Computed values

Compound & Symmetry & Case & Theory & Remark & Mean density of states in a window of roughly ±0.2 eV centred on E_F [states/eV per atom] \\
\hline
RhSn & P213 & (001) face, 10.2-Å-thick slab & LDA & - & 0.529 \\
W6Cr7 & R-3m & (10-11) face, 4.1-Å-thick slab & r2SCAN & doubtful & 1.197 \\